First-principles data

1. amorphous HfO2 between Ti3AlC(001) electrodes, Si on Hf's site (3.2 Å into the amorphous HfO2 from the electrode's outer plane; nearest its centre are Si at 0.0 Å, O at 1.6 Å and O at 1.6 Å) in a stack: PBEsol on r²SCAN geometries (remark: atoms' shifts narrowly missed their lab check; one small model of the interface; the stack's own moments are left out) initial-state O 1s binding energy shift due to the defect, for a single atom 3.0 Å from the defect centre 0.19 eV, initial-state Hf 4f binding energy shift due to the defect, for a single atom 3.1 Å from the defect centre 0.24 eV, mean initial-state O 1s core-level shift (CLS) in binding energy due to the defect for 2 atoms at 3.3 Å from its centre 0.16 eV, initial-state Hf 4f binding energy shift due to the defect, for a single atom 3.4 Å from the defect centre 0.02 eV, initial-state O 1s binding energy shift due to the defect, for a single atom 3.4 Å from the defect centre -0.59 eV, initial-state Hf 4f binding energy shift due to the defect, for a single atom 3.5 Å from the defect centre 0.41 eV
2. surface reaction MoHF₅_ads → MoF₅_ads + H_ads on single-crystal Mo(110): RPBE//rev-vdW-DF2 (remark: the barrier may be too low, as DFT didn't follow the whole path) ETS − EIS, with the adsorbed reactant as initial state 0.53 eV
3. CaPd₅ (space group P6/mmm), (11-20) top surface, current in that plane and perpendicular to [0001], single crystal with fully diffuse surfaces: r²SCAN + a Boltzmann size-effect model (remark: not checked against measurements; its bulk resistivity comes from a calculation that missed its lab check) ρ(295 K) of a square wire, w = h = 5 nm 41.9 uOhm cm, ρ(295 K) of a square wire, w = h = 10 nm 31.7 uOhm cm, ρ(295 K) of a square wire, w = h = 20 nm 26.6 uOhm cm
4. methylated a-SiO₂ slab modeling SiOCH, bearing 2.8 Si-CH₃ groups and 1.4 OH groups per nm², reaction C-H* + RuO4 → C-(RuO4·H)* at a full inhibitor layer of HCOOH (bound by HCOOH + OH* → CHO2* + H2O; 1.4 per nm²), less one molecule per cell,, 1.45 nm² cell: rev-vdW-DF2//r²SCAN+rVV10 (remark: not checked against measurements; one patch of a glass that a learned potential made; the slab may have a lower form) transition-state energy relative to the separated reactants 0.82 eV, activation barrier from the adsorbed state 1.25 eV, transition-state destabilization by the inhibitor (positive if raised), inhibited minus uninhibited surface at their respective best sites 0.00 eV, final-state energy with products adsorbed, relative to reactants at infinite separation -0.63 eV
5. gas-phase ion-pair formation e⁻ + Co(acac)2 → Co(acac)⁺ + acac⁻ + e⁻, acac: acetylacetonato: B2GP-PLYP-D3(BJ)//ωB97X-D3(BJ) (remark: not checked against measurements) Eth (thermochemical, 0 K) 8.48 eV
6. the gas-phase dissociative ionization e⁻ + HSCH2CH2SH → CH2CH2SH + SH⁺ + 2 e⁻, parent molecule: 1,2-ethanedithiol: PBE0-D3(BJ)//ωB97X-D3(BJ) (remark: not checked against measurements) Eth (thermochemical, 0 K) 13.42 eV
7. TiAl (space group P4/mmm), C trapped at a vacancy of Al, C next to 4 Ti and 1 Al: r²SCAN+rVV10 on rescaled r²SCAN geometries (remark: not checked against measurements; run without spin, though r2SCAN would give the crystal moments) binding energy Eb between the vacancy and the C interstitial (zero-point vibrations omitted, positive if binding is favourable) 0.20 eV, energy released when the vacancy captures an interstitial C atom (positive if exothermic, with r²SCAN zero-point correction) 0.21 eV
8. monoclinic (P21/c) ZrO2 with Al on 6.25% of the cation sites, Y on 6.25% of the cation sites and compensating vacancies on 3.12% of the O sites, stress-free, one quasi-random Zr28Al2Y2O62 cell: r²SCAN+rVV10 mean atomic charge of Al from Bader analysis 2.59 e, mean atomic charge of Zr from Bader analysis 2.67 e, mean atomic charge of Y from Bader analysis 2.24 e, mean atomic charge of O from Bader analysis -1.36 e
9. β-Si₃N₄(0001) surface with 6.0 NH₂ and 6.0 NH groups per nm², C atom (in C4H12HfN2; bonded to 3 H and N; one of 4 alike) of the adsorbed product of the step N-H* + N-Hf(NMe2)3* → (N)2Hf(NMe2)2* + HNMe2 (earlier: Hf(NMe2)4 binds at N-H and loses NMe2 as HNMe2), coverage 0.67 per nm²: HSE06 ΔSCF on r²SCAN+rVV10 geometries (remark: its lab check passed, but had no case like this; the product may have lower forms) carbon 1s ionisation energy referred to the adsorbate-free surface's vacuum level after calibration against a single measured line 289.77 eV
10. homogeneous gas reaction in which Al(C₂H₅)₃ and SiH₂Cl₂ swap ligands to yield Al(C₂H₅)₂Cl and SiH₂ClCH₂CH₃: ωB97M-V//ωB97X-D3(BJ) (remark: not checked against measurements) activation enthalpy at 298 K relative to the separated reactants on the singlet surface 42.0 kJ mol⁻¹
11. bare W(110) surface, reaction HfI4 → HfI3* + I* at a full inhibitor layer of pyridine (bound by pyridine → C5H4N* + ½ H2; 4.7 per nm²), less one molecule per cell,, 1.48 nm² cell: r²SCAN+rVV10 (remark: not checked against measurements; the inhibitors move aside, over an unknown barrier) final-state energy with products adsorbed, relative to reactants at infinite separation -3.10 eV
12. aqueous-phase redox equilibrium [SbF₂(OH)₄]⁻ + 2 e⁻ + 2 H⁺ ⇌ [SbF₂(OH)₂]⁻ + 2 H₂O: LC-ωPBE-D3(BJ)/SMD//B3LYP-D4 with no outer waters (remark: the same calculation in ωB97M-V/SMD missed its lab check; the method's mean absolute error on like measurements is 0.44 V) standard potential E° vs. SHE 0.46 V